DFT results

Cs2Li3At5 [C2/m, no. 12] by HSE06 → formation energy -1.58 eV/atom
Ag6SiGeTe8 [Pm, no. 6] by PET-OMAD-S (machine-learned potential) → formation energy 0.01 eV/atom
Zr3MnAl3Si2 [P-62m, no. 189] by PBEsol → formation energy -0.65 eV/atom
Au4Cu2Zn3 [C2/m] by r²SCAN → formation energy -0.15 eV/atom
Sn6AsTe3S2 [C2/m, no. 12] by r2SCAN+SOC (remark: doubtful: it includes the strain energy of another functional's geometry) → formation energy -0.23 eV/atom
RuPtNi2 [I-4m2, no. 119] by PBEsol → formation energy 0.01 eV/atom
Ga6NSbP2As2 [Pm] by PBEsol → formation energy -0.19 eV/atom
IrRhIn2 [Fm-3m, no. 225] by PBEsol → formation energy -0.24 eV/atom
Au6GeBi2 [P-3m1] by r²SCAN (remark: doubtful: it includes the strain energy of another functional's geometry) → formation energy 0.09 eV/atom
Ca2Mg3Ir [P63/mmc, no. 194] by PET-OMat-S (machine-learned potential) → formation energy -0.22 eV/atom
Fe4Co6Ni5Pd [P1] by MACE-MPA-0 (machine-learned potential) → formation energy 0.04 eV/atom
Sc3Se2S [Immm, no. 71] by HSE06 (remark: doubtful: it includes the strain energy of another functional's geometry) → formation energy -1.85 eV/atom
Mg3Y4Bi [R-3m, no. 166] by PBEsol → formation energy -0.28 eV/atom
HfZr2Co3 [P-3m1, no. 164] by r²SCAN (remark: doubtful) → formation energy -0.37 eV/atom
Ba2Sr2Bi2S [I4/mmm, no. 139] by SOGGA → formation energy -1.25 eV/atom
Al5AsTeSe3 [Imm2, no. 44] by r²SCAN → formation energy -0.39 eV/atom
HfRh6Al5 [Cmmm] by PBEsol → formation energy -1.05 eV/atom
ScZrTe [P4/nmm] by r²SCAN → formation energy -0.84 eV/atom
Hf2ZrCo4Si4 [Immm, no. 71] by PBEsol → formation energy -0.91 eV/atom
Au5Ag4Zn [P4/mmm, no. 123] by PBEsol → formation energy -0.10 eV/atom
Cu3AgGe2S6 [P1] by PBEsol+D3(BJ) (remark: doubtful: it includes the strain energy of another functional's geometry) → formation energy -0.34 eV/atom
PtNi2Te3S3 [R3] by SOGGA11 (remark: doubtful: it includes the strain energy of another functional's geometry) → formation energy -0.21 eV/atom
Ba3Al2GeSi [Imm2] by LDA (remark: doubtful: it includes the strain energy of another functional's geometry) → formation energy -0.52 eV/atom
Y6Zn3Si2Ge [C2/m] by r²SCAN → formation energy -0.55 eV/atom